Simulation summary

Formula	Space group	System	Theory	Substitution energy [eV]
triclinic InGa7Te2Se6	P1	S-for-Te substitution (S_{Te}) (next to 1 Ga and 2 In), 1 in 4	PET-OMAD-S+D3(BJ) (machine-learned potential)	-1.12
trigonal Zr3SSe5	P3m1	Sn-for-Zr substitution (Sn_{Zr}) (site 1 of 3), 1 in 12	rVV10	3.66
Y3Pd8Au	Cm	Ag substituting for Pd (site 4 of 4), 1 in 24	HSE	0.78
monoclinic Sc4BiTe2Se	P2/m	I-for-Se substitution (I_{Se}), 1 in 4	GGA-PBEsol	1.77